Simulation summary

PET-OMAD-S (machine-learned potential) predicts that GeCSe4 (Cc) (+3.38% shear strain between [100] and [010]) has an elastic strain energy of 1.338 meV atom⁻¹ and a shear component of the stress tensor of 0.513 GPa. Tersoff (force field) gives SiO2 (C2) (-2% biaxial strain in the (001) plane) an elastic strain energy of 4.289 meV atom⁻¹ and an average in-plane normal stress (+ tensile, − compressive) of -1.808 GPa. PET-OMat-S (machine-learned potential) predicts that Pt$_{4}$Au$_{3}$ (R3m, No. 160) (under uniaxial strain of +1% in the [0001] direction) has an elastic strain energy of 0.635 meV atom⁻¹ and an applied uniaxial stress (σ > 0 for tension) of 1.260 GPa. PET-OMat-S (machine-learned potential) gives CuP$_{2}$ (P2$_{1}$/c, No. 14) (+1.5% [010]/[001] shear strain) an elastic strain energy of 0.730 meV atom⁻¹ and a shear component of the stress tensor of 0.941 GPa. optB88-vdW predicts that MgZnO2 (R-3m) (+4.5% uniaxial strain along [0001]) has an elastic strain energy of 17.45 meV atom⁻¹ and an applied uniaxial stress (σ > 0 for tension) of 12.75 GPa. RPBE+D3 predicts that LuGaO$_{3}$ (P3m1, No. 156) ((0001) plane strained biaxially by -3.6%, remaining dimensions unchanged) has an elastic strain energy of 40.91 meV atom⁻¹ and an average in-plane normal stress (+ tensile, − compressive) of -15.16 GPa. CHGNet 0.3.0 (machine-learned potential) predicts that Ni3O4 (Fd-3m) (+1.2% shear strain between [001] and [110]) has an elastic strain energy of 0.111 meV atom⁻¹ and a shear component of the stress tensor of 0.372 GPa. SevenNet-l3i5 (machine-learned potential) predicts that Li$_{3}$Al$_{2}$Bi$_{2}$ (C2/m, No. 12) ((010) plane strained biaxially by +2%, remaining dimensions unchanged) (remark: doubtful: it relaxed to a cell whose proportions differ from the given one's by over 8%) has an elastic strain energy of 4.534 meV atom⁻¹ and an average in-plane normal stress (+ tensile, − compressive) of 1.417 GPa. MACE-MPA-0 (machine-learned potential) predicts that NaGa$_{4}$ (I4/mmm, No. 139) (-3.6% equibiaxial strain in (001)) has an elastic strain energy of 8.884 meV atom⁻¹ and an average in-plane normal stress (+ tensile, − compressive) of -2.023 GPa. MACE-MPA-0 (machine-learned potential) gives CsNbF$_{6}$ (R-3, No. 148) (under uniaxial strain of -1.5% in the [0001] direction) (remark: doubtful) an elastic strain energy of 0.435 meV atom⁻¹ and an applied uniaxial stress (σ > 0 for tension) of -0.440 GPa. DFT-PBEsol predicts that Ge$_{3}$Si$_{11}$ (Imm2, No. 44) (under uniaxial strain of +1.5% in the [100] direction) has an elastic strain energy of 2.125 meV atom⁻¹ and an applied uniaxial stress (σ > 0 for tension) of 2.225 GPa. PET-OMat-S+D3(BJ) (machine-learned potential) gives Mg4CdZnAs4 (Pm) (-1% biaxial strain in the (100) plane) an elastic strain energy of 1.263 meV atom⁻¹ and an average in-plane normal stress (+ tensile, − compressive) of -1.008 GPa.